Simulation summary

DD-r2SCAN run on β-Si3N4, Ag interstitial defect, most stable geometry for each charge state (remark: not checked against measurements) finished: relaxation volume in charge state 0 = 5.0 Å³
r2SCAN+rVV10//rev-vdW-DF2 run on splitting of surface-bound HCl into chlorine and hydrogen adatoms on the (111) face of iridium precovered with 5.8 oxygen atoms per square nanometer, A = 1.03 nm² (remark: the same calculation in rev-vdW-DF2 missed its lab check on clean surfaces' barriers) finished: reverse activation barrier from the separately adsorbed products = 0.96 eV, ΔETS relative to the clean surface (gas-phase reference for both) = -0.07 eV
TASK on r2SCAN+rVV10 geometries run on TaN/Al0.67Sc0.33N/TaN stack in short circuit ((0001)-oriented wurtzite film, N-terminated (111) electrodes), 8 cation layers, ordered alloy whose minority cations form zigzag chains, rocksalt TaN pseudomorphic to the film, single ferroelectric domain, abrupt junctions (remark: not checked against measurements; the electrode is strained by up to 5.4%; an electrode reconstructed) finished: out-of-plane E-field in the film (negative if depolarizing) = 0.0 MV/cm
r2SCAN+rVV10 run on AlN(0001) with 0.75 F per top-layer Al atom, surface F atom (bonded to H and Al; donating an H bond to Cl; level with the adsorbate-free surface's top heavy atom) beside reacted HCl (split into Cl (on Al) and H (on F)), adsorption density 1.00 nm⁻² (remark: the slab has an unscreened polarization field; other products may be lower) finished: internuclear distance of the fluorine-hydrogen bond = 1.08 Å, internuclear distance of the fluorine-aluminum bond = 1.80 Å, H···Cl hydrogen-bond length (as donor) = 1.67 Å
HSE06 run on 4H-SiC in P63mc, Ag on Si's site, on the 2b site with 4 C neighbours at a mean 1.89 Å finished: d_min(Ag–C), q = -2 = 2.14 Å, Ag displacement from the ideal lattice site, charge state -2 = 0.01 Å, d_min(Ag–C), q = -3 = 2.16 Å, Ag displacement from the ideal lattice site, charge state -3 = 0.00 Å
HSE06 ΔSCF on r2SCAN+rVV10 geometries run on a-Al2O3 with F coverage of 7.2 nm⁻², surface Al atom (bonded to F and 4 O, and to O of the adsorbate; 1.7 Å below the adsorbate-free surface's top heavy atom) beside intact adsorbed iPrOH, adsorption density 0.90 nm⁻² (remark: its lab check passed, but had no case like this; one small patch, and a learned potential made the glass; the surface is metastable, as it has a lower form; its calibration, in a metal, may not carry over) finished: EB(Al 2p3/2) (adsorbate-free surface E_vac = 0, calibrated to one experimental line) = 81.84 eV
LAK on r2SCAN geometries run on non-crystalline InGaZnO4 formed by cooling at 270 kelvin per picosecond, Zn atom (bonded to 5 O; to 4 O without the defect; 3.47 Å from the defect) at an O vacancy holding one H (charge -1; as H on metal; the missing O was bonded to 2 In and 2 Zn; nearest metals Zn at 1.9 Å, In at 2.0 Å, In at 2.5 Å, Zn at 2.8 Å and In at 3.5 Å) (remark: such values missed their lab check; a learned potential made the glass; metals trap two of the electrons, and in HSE06 such forms are almost never as stable as charge +1; includes a lasting rearrangement of the glass) finished: ⁶⁷Zn NMR quadrupolar coupling parameter C_Q = 22.7 MHz
PBEsol run on adsorbed magnesium cluster of 2 atoms on the clean Ti-terminated TiN(111) surface, lowest-energy structure found, unreacted with the surface (remark: the same calculation in r2SCAN+rVV10 missed its lab check; the slab's magnetism may be an artefact) finished: energy per metal atom referenced to the bulk phase of the metal = -0.42 eV, binding energy per atom relative to free atoms (positive = bound) = 2.14 eV
RPA@PBEsol//r2SCAN+rVV10 run on rearranged OH-terminated amorphous SiO2 after adsorption of 0.7 HF/nm², reaction HF(g) → HF(surface, split or whole), cell area 1.45 nm² (remark: not checked against measurements; a rebuilt layer, which a real surface needn't reach; one patch of a glass that a learned potential made) finished: average reaction energy from zero to this coverage = -1.08 eV
HSE06 on r2SCAN geometries run on In-Ga-Zn oxide (amorphous, 3:1:2 metal atomic ratio), H atom (of a hydroxyl; nearest O at 0.967 and 2.26 Å; its O has Zn at 2.01 Å (which has 6 O), In at 2.18 Å (5 O), In at 2.36 Å (6 O)) at interstitial H (charge +1; as a hydroxyl; nearest metals Zn at 2.4 Å, In at 2.5 Å, Ga at 2.6 Å, Ga at 2.9 Å and In at 2.9 Å) (remark: such values missed their lab check, which had only other elements; a learned potential made the glass; includes a lasting rearrangement of the glass) finished: nuclear quadrupole coupling constant C_Q of ²H = 0.300 MHz, quadrupolar asymmetry = 0.05
r2SCAN+rVV10 run on Ru(0001) (clean surface), tricarbonyl(1,3-cyclohexadiene)ruthenium adsorbed on a full inhibitor layer of 3-hexyne (bound by hexyne → C6H9* + ½ H2; 3.2 per nm²), less one molecule per cell,, supercell area of 1.57 nm² (remark: not checked against measurements; it binds more strongly between the inhibitors) finished: molecular adsorption energy (negative if bound) = -0.60 eV
HSE06 at r2SCAN's lattice run on m-HfO2, complex formed by substitutional Zr on the Hf site and a N interstitial defect, charge -1, at a 3-fold site of O, C1 symmetry, local vibrational mode: the only one, mainly a stretch of O-N (remark: its lab check passed, but had no case like this) finished: harmonic vibrational wavenumber = 931 cm⁻¹